r2SCAN+rVV10 gives the etch step *NbCl3 + *Cl → NbCl4(g) (the Nb is an adatom, and takes Cl from the terrace) on Nb(110) + 0.8 Cl nm⁻² (terrace) (1.23 nm² cell) (remark: not checked against measurements; the open-shell product is less sure) a net reaction energy after product desorption of 6.36 eV, an E$_{des}$ of the gaseous product of 5.98 eV and a desorption energy of the gaseous product from its lowest adsorbed form found of 6.17 eV.
optB88-vdW//rev-vdW-DF2 predicts that *Ru(C$_2$H$_5$) + *O → *Ru(CH$_3$CH) + *OH on Ru(10-15) (remark: this method puts whole depositions too far uphill) has a ΔE of reaction with adsorbates at infinite separation of 0.12 eV.
PBE0-D3(BJ) on r2SCAN+rVV10 geometries gives the reaction Si-CH3 + H2O → Si-OH + CH4 of one molecule with one Si-CH3 bond in a-SiCN:H (39 at.% H, Si$_{36}$N$_{22}$C$_{28}$H$_{54}$) (at one 1.86 Å bond picked for a low transition state, with the attacked Si bonded to 3 N and 1 C, and the leaving C to 3 H and 1 Si at angles of 109°, 112° and 113° to the bond) (remark: the same calculation in r2SCAN+rVV10 missed its lab check on reaction energies; the glass is a bond-switching model) an overall reaction energy from the separated molecule and glass to the reacted glass and gaseous by-product (negative if exothermic) of -1.07 eV.
r2SCAN+rVV10//rev-vdW-DF2 predicts that SiN(ads) → N(ads) + Si(ads) on CoSi(100) (Co/Si termination) (remark: not checked against measurements; the energy of spin polarization is rev-vdW-DF2's; the slab's lower magnetic state isn't used) has a ΔE of reaction with adsorbates at infinite separation of 0.45 eV.
optB88-vdW//rev-vdW-DF2 gives SiHCH3(a) → SiCH3(a) + H(a) on CoSi2(110)-Co/Si (remark: not checked against measurements) a ΔE of reaction with adsorbates at infinite separation of -0.24 eV.
r2SCAN+rVV10//rev-vdW-DF2 predicts that N$_2$H$_4$* → 2 NH$_2$* on Cp-precovered Mo(110) (1.7 Cp/nm²) (1.75 nm² cell) (remark: not checked against measurements) has a ΔE of reaction with adsorbates at infinite separation of -2.95 eV.
r2SCAN+rVV10 predicts that the reaction Si-CH3 + HCl → Si-Cl + CH4 of one molecule with one Si-CH3 bond in hydrogenated amorphous silicon carbide (SiC:H) with 42% H (modelled as Si40C44H60) (at one 1.87 Å bond picked for a low transition state, with the attacked Si bonded to 1 H and 3 C, and the leaving C to 3 H and 1 Si at angles of 107°, 112° and 114° to the bond) (remark: this method missed its lab check on reaction energies; the glass is a bond-switching model) has an overall reaction energy from the separated molecule and glass to the reacted glass and gaseous by-product (negative if exothermic) of -1.23 eV.
HSE06-D3(BJ)//r2SCAN+rVV10 predicts that the reaction O-[C3H9Si]* + HfI4 → O-HfI3* + [C3H9Si]I at a full inhibitor layer of (dimethylamino)trimethylsilane (bound by SiMe3(NMe2) + H* → SiC3H9* + C2H7N; 2.8 per nm²), less one molecule per cell, on amorphous SiO2 with 4.1 OH per nm² (1.45 nm² cell) (remark: not checked against measurements; one patch of a glass that a learned potential made; the slab has a lower form) has an adsorbed-product state energy with respect to the isolated reactants of -0.68 eV and an overall energy change of reaction from isolated reactants to isolated products of -0.58 eV.
RPBE//r2SCAN+rVV10 predicts that the etch step *IrO + *O → IrO2(g) (the Ir is an adatom, and takes O from the terrace) on Ir(111) + 3.9 O nm⁻² (terrace) (1.02 nm² cell) (remark: not checked against measurements; a structure isn't fully relaxed) has a reaction energy with the product kept adsorbed in its lowest-energy geometry found of -0.30 eV.
HSE06-D3(BJ)//r2SCAN+rVV10 predicts that the reaction N-H* + HfBr4 → N-HfBr3* + HBr (first ligand exchange) on β-Si$_3$N$_4$(0001) surface with 6.0 NH$_2$/nm² and 6.0 NH/nm² (1.50 nm² cell) (remark: not checked against measurements) has a reaction energy after desorption of the gaseous product, relative to the separated reactants of -0.33 eV, a reaction energy from separated reactants to separated products, best site found of -1.19 eV, an energy of reaction from isolated reactants to adsorbed products, before any product desorbs of -1.13 eV and a product desorption energy of 0.79 eV.
rev-vdW-DF2 predicts that the reaction SiFI3* → SiFI2* + I* on Si-terminated C54-TiSi2(111) (remark: not checked against measurements) has a ΔE of reaction with adsorbates at infinite separation of -1.19 eV.
rev-vdW-DF2 on r2SCAN+rVV10 geometries predicts that the reaction Si-CH3 + CH3OH → Si-OCH3 + CH4 of one molecule with one Si-CH3 bond in Si$_{27}$C$_{18}$O$_{45}$H$_{54}$ model of organosilicate glass (SiCOH) with a methyl-to-silicon ratio of 2:3 (lowest found in a search over such bonds) (remark: the same calculation in r2SCAN+rVV10 missed its lab check on reaction energies; the glass is a bond-switching model) has an overall reaction energy from the separated molecule and glass to the reacted glass and gaseous by-product (negative if exothermic) of -1.35 eV.
rev-vdW-DF2//r2SCAN+rVV10 predicts that the reaction [C2H5S2]* + MoO2Cl2 → Cl* + [C2H5S2]MoO2Cl at a full inhibitor layer of 1,2-ethanedithiol (bound by ethanedithiol + OH* → C2H5S2* + H2O; 2.7 per nm²) on a-Al$_2$O$_3$ (7.2 OH/nm²) (1.11 nm² cell) (remark: not checked against measurements; in the adsorbed product the ligand only bridges to the surface; one patch of a glass that a learned potential made; the slab has a lower form) has an adsorbed-product state energy with respect to the isolated reactants of -1.17 eV.
r2SCAN+rVV10 predicts that the reaction O-H* + HfCl4 → O-HfCl3* + HCl (first ligand exchange) on hydroxylated monoclinic HfO$_2$(-111) with 2.3 terminal and 2.3 bridging OH/nm² (1.31 nm² cell) (remark: not checked against measurements) has a reaction energy after desorption of the gaseous product, relative to the separated reactants of -1.85 eV, an energy of reaction from isolated reactants to adsorbed products, before any product desorbs of -2.21 eV and a product desorption energy of 0.36 eV.
HSE06-D3(BJ)//r2SCAN+rVV10 gives the etch step (*Si)SiHF2 → *SiH + SiF2(g) (SiF2 leaving) on Si(111), with one H on each top Si atom (1.15 nm² cell) (remark: not checked against measurements) a ΔE$_{rxn}$ (to adsorbed products) of 1.53 eV.
rev-vdW-DF2 predicts that the reaction Pt(MeCp)* + H* → Pt* + MeCpH* on Si-terminated PtSi(011) (axes b < a < c) (MeCpH: 1-methylcyclopentadiene) (remark: this method puts whole depositions too far uphill) has a ΔE of reaction with adsorbates at infinite separation of 0.19 eV.
HSE06-D3(BJ)//r2SCAN+rVV10 predicts that the etch step *GaCl + *N + HF(g) + H2O(g) → *GaCl-F + *N-H + H2O(g) (HF splitting its H-F bond over GaCl and N, with H2O as the proton's relay) on GaN(0001), with three Cl for every four top Ga atoms (at a site where one N atom starts bonded to Ga at 1.93, Ga at 1.94, Ga at 1.95, Ga at 1.98 Å, 1.05 nm² cell) (remark: not checked against measurements; other bonds change too; the polar slab has an unscreened field; the product isn't quite the equation's) has a ΔE$_r$ from isolated reactants to desorbed products of 0.71 eV, an energy of reaction from the isolated reactants to the adsorbed products, without desorption of -0.21 eV and an E$_{des}$ of the gaseous product of 0.92 eV.
optB88-vdW//rev-vdW-DF2 gives the reaction Ti(CH2)* → Ti* + CH2* on N/Ti-terminated TiN(100) (remark: this method puts whole depositions too far uphill) a ΔE of reaction with adsorbates at infinite separation of 1.68 eV.
optB88-vdW//r2SCAN+rVV10 gives the reaction [C2H5O]* + RuCp2 → C5H5* + [C2H5O]Ru(C5H5) (RuCp2 = bis(cyclopentadienyl)ruthenium) at a full inhibitor layer of ethanol (bound by EtOH → C2H5O* + ½ H2; 4.7 per nm²) on clean (111) facet of Cu (1.48 nm² cell) (remark: not checked against measurements) an overall energy change of reaction from isolated reactants to isolated products of 2.15 eV.
ωB97M-V//r2SCAN+rVV10 predicts that the reaction Hf(MeCp)2Me(OMe) → Hf(MeCp)2(OMe)* + Me* (Hf(MeCp)2Me(OMe) = methoxo(methyl)bis(methylcyclopentadienyl)hafnium) on hydroxylated m-ZrO$_2$(-111) surface (4.5 bridging OH/nm²) (1.33 nm² cell) (remark: not checked against measurements) has an adsorbed-product state energy with respect to the isolated reactants of -1.66 eV.
RPBE//rev-vdW-DF2 predicts that the reaction Ru(acac)2(CO)* → Ru(acac)2* + CO* on Ru/Si-terminated CsCl-type RuSi(110) (acac: acetylacetonate) (remark: this method puts whole depositions too far uphill) has a ΔE of reaction with adsorbates at infinite separation of 0.09 eV.
r2SCAN+rVV10//rev-vdW-DF2 predicts that the reaction Rh(CH2CHCH2)2* + H* → Rh(CH2CHCH2)* + CH3CHCH2* on Rh(111) (remark: this method puts whole depositions too far uphill; the slab's lower magnetic state isn't used) has a ΔE of reaction with adsorbates at infinite separation of 0.30 eV.
optB88-vdW//rev-vdW-DF2 predicts that the reaction CH3NH2* → CH2NH2* + H* on Co(0001) (remark: not checked against measurements) has a ΔE of reaction with adsorbates at infinite separation of 0.20 eV.
RPBE//rev-vdW-DF2 predicts that scission of TiF$_3$* into TiF$_2$* and F* on γ-TiAl(110) terminated by Al (remark: this method puts whole depositions too far uphill; may include the slab's own magnetism) has a ΔE of reaction with adsorbates at infinite separation of 0.46 eV.
optB88-vdW//rev-vdW-DF2 gives Ni(CO)$_2$(ads) → Ni(CO)(ads) + CO(ads) on mixed-terminated (Ni/Si) NiSi(111) (remark: this method puts whole depositions too far uphill) a ΔE of reaction with adsorbates at infinite separation of -0.34 eV.
rev-vdW-DF2//r2SCAN+rVV10 gives the etch step *Sr + *OH + HBr(g) → *Sr-Br + H2O(g) (HBr turning OH into H2O, with its Br going to Sr; once the site has reacted with 1 HBr) on bare tetragonal SrTiO3(001), SrO-ended (1.21 nm² cell) (remark: not checked against measurements; other bonds change too) an overall reaction energy at the most favorable site found, separated reactants to separated products of -0.98 eV.
r2SCAN+rVV10 predicts that the reaction Si-O + HF → Si-F + H-O of one molecule with one Si-O bond in organosilicate glass (SiCOH) with one methyl group to each Si (modelled as Si22C22O33H66) (at one 1.63 Å bond picked as typical, with the attacked Si bonded to 3 O and 1 C, and the leaving O to 2 Si at an angle of 133° to the bond) (remark: this method missed its lab check on reaction energies; the glass is a bond-switching model) has an energy change on reaction, starting from the free gas and the gas-free glass (negative when favoured) of -0.40 eV.
RPBE//rev-vdW-DF2 gives the reaction CH3CH2CH2CH3* → CH3CH2CH2CH2* + H* on Ni(111) (remark: not checked against measurements) a ΔE of reaction with adsorbates at infinite separation of 0.62 eV.
optB88-vdW//rev-vdW-DF2 gives loss of one H atom from adsorbed PH$_3$ to the surface, forming PH$_2$* and H*, on Si-terminated MoSi$_2$(112) in the tetragonal phase (remark: not checked against measurements) a ΔE of reaction with adsorbates at infinite separation of -0.88 eV.
optB88-vdW//rev-vdW-DF2 predicts that Co(CH$_3$N(CH$_3$)CH$_2$CHN(CH$_3$)CH$_3$)Cl$_2$* → CoCl$_2$* + CH$_3$N(CH$_3$)CH$_2$CHN(CH$_3$)CH$_3$* on the Al/Co-terminated CoAl(110) surface (remark: this method puts whole depositions too far uphill) has a ΔE of reaction with adsorbates at infinite separation of -0.17 eV.
RPBE//rev-vdW-DF2 gives the reaction AlI2* → AlI* + I* on Al/Ni-terminated NiAl(110) (remark: this method puts whole depositions too far uphill) a ΔE of reaction with adsorbates at infinite separation of -0.08 eV.
r2SCAN+rVV10//rev-vdW-DF2 predicts that the surface reaction Al(C$_2$H$_5$)$_3$Cl* + Rh(CO)$_2$* ⟶ Al(C$_2$H$_5$)$_2$Cl* + Rh(C$_2$H$_5$)(CO)$_2$* on the Al/Rh-terminated RhAl(110) slab (remark: this method puts whole depositions too far uphill) has a ΔE of reaction with adsorbates at infinite separation of -0.64 eV.